DFT results

Compound & Space group & Functional & E$_{form}$ [eV per atom] \\
\hline
Rb$_{2}$NaMnF$_{6}$ & I4/mmm, tetragonal & r2SCAN+U & -3.02 \\